Ag_Pd point defect in a free-standing Cairo-pentagonal PdS$_2$ monolayer
functional: rev-vdW-DF2
remark: a lower bound, as the guest's own compounds aren't counted; not checked against measurements
formation energy of the neutral defect under S-rich conditions, with μ_Ag referenced to fcc Ag: 0.73 eV
formation energy of the neutral defect under Pd-rich conditions, with μ_Ag referenced to fcc Ag: 1.31 eV

In adsorbed on free-standing single-layer GaS
functional: rev-vdW-DF2
remark: not checked against measurements
formation energy for q = 0 with μ_In = E(bulk In): 1.45 eV

paired Nb_W and P_Se substitutionals at adjacent sites in free-standing monolayer 2H-WSe$_2$
functional: r2SCAN+rVV10
remark: depends on the cell's size; not checked against measurements
formation energy when neutral (from bcc Nb, black P, bcc W and solid Se): 0.59 eV

Ru atom occupying the N lattice site of a freestanding h-BN single layer
functional: r2SCAN+rVV10
remark: depends on the cell's size; not checked against measurements
formation energy when neutral (from hcp Ru and N2 gas): 8.44 eV

O on Se's site beside O on Se's site in the same plane in free-standing monolayer 2H-MoSe$_2$
functional: r2SCAN+rVV10
remark: a lower bound, as the guest's own compounds aren't counted; not checked against measurements
neutral dopant formation energy in Mo-rich conditions with O$_2$(g) as the O reference: -5.07 eV
neutral dopant formation energy in Se-rich conditions with O$_2$(g) as the O reference: -3.03 eV

an adatom of Pt on free-standing monolayer 1T-ZrSe2
functional: r2SCAN+rVV10
remark: not checked against measurements
E^f[D^0] with fcc Pt as the Pt reservoir: 1.07 eV

Sn on W's site beside an adatom of H in free-standing monolayer 2H-WS2
functional: r2SCAN+rVV10
remark: the same atoms are lower as another defect; a lower bound, as the guest's own compounds aren't counted; not checked against measurements
neutral-state formation energy at the W-rich extreme, with the chemical potentials of Sn and H from α-Sn and H$_2$ gas, respectively: 5.52 eV
neutral-state formation energy at the S-rich extreme, with the chemical potentials of Sn and H from α-Sn and H$_2$ gas, respectively: 2.97 eV

phosphorus occupying one sulfur site in a single layer of 2H-MoS$_2$ in vacuum with both in-plane lattice constants expanded by 2%
functional: r2SCAN+rVV10
remark: a lower bound, as the guest's own compounds aren't counted; not checked against measurements
charge-neutral formation energy, Mo-rich limit, P from black phosphorus: 0.54 eV
charge-neutral formation energy, S-rich limit, P from black phosphorus: 1.91 eV